First-principles data

When the Zr4NbPd3 (110) surface (space group P4/mmm, no. 123) (film 4.8 angstroms in thickness) is calculated with r2SCAN meta-GGA, the surface energy is 1.6 J/m².

We ran r2SCAN meta-GGA on the (110) surface of VPd (space group P4/mmm) (3.8 Å film) and found that its surface energy is 2.3 J/m².

We ran DFT-LDA on the (11-20) surface of RbGdO2 (space group R-3m) (3.5 Å film) (remark: doubtful: it includes the strain energy of another functional's geometry) and found that its surface energy is 0.9 J/m².

We ran r2SCAN meta-GGA on the (10-10) surface of Ca6Pd2Ge (space group P-62m) (6.7 Å film) and found that its surface energy is 0.6 J/m².

We ran DFT (PBEsol) on the HfTe (11-20) surface (space group P-6m2, no. 187) (film 5.5 angstroms in thickness) and found that its surface energy is 1.1 J/m².

When the Hg3Zn2Te5 (100) surface (space group I-4m2, no. 119) (film 4.5 angstroms in thickness) is calculated with HSE06 hybrid DFT, the surface energy is 0.1 J/m².

We ran DFT-LDA on the ZrNiSi (100) surface (space group Imm2, no. 44) (film 3.9 angstroms in thickness) (remark: doubtful: it includes the strain energy of another functional's geometry) and found that its surface energy is 2.5 J/m².

When the LiGaSi2O6 clinopyroxene (001) surface (space group C2/c, no. 15) (film 7.4 angstroms in thickness) is calculated with HSE06 hybrid DFT, the surface energy is 1.4 J/m².

When the ScZr4Co5 (101) surface (space group P4/mmm, no. 123) (film 9.2 angstroms in thickness) is calculated with HSE06 hybrid DFT (remark: doubtful: it includes the strain energy of another functional's geometry), the surface energy is 2.3 J/m².

We ran r2SCAN meta-GGA on the KGeNO (100) surface (space group Pca21, no. 29) (film 14.4 angstroms in thickness) and found that its surface energy is 0.9 J/m².

We ran HSE06 hybrid DFT on the GaSn2Sb (110) surface (space group I-42d, no. 122) (film 11.2 angstroms in thickness) (remark: doubtful: it includes the strain energy of another functional's geometry) and found that its surface energy is 0.6 J/m².

When the Zr3Ga3Al (001) surface (space group C2/m, no. 12) (film 12.6 angstroms in thickness) is calculated with PET-MAD-S 1.6 (machine-learned potential), the surface energy is 2.0 J/m².